Computed values

RuYNaH6 (space group F-43m, no. 216)
functional: r2SCAN
D_calc: 4.25 g cm⁻³
cohesive energy (E_coh): 3.43 eV/atom

Pb3O4 (space group Pbam, no. 55)
functional: r2SCAN+rVV10
D_calc: 9.85 g cm⁻³
energy relative to the most stable decomposition products: 34 meV per atom
cohesive energy (E_coh): 4.12 eV/atom
experiment: Pb3O4 (minium, P42/mbc): density 9100 kg/m³; Pb3O4 (tetragonal, P42/mbc): cohesive energy 3.3927 eV per atom (0 K)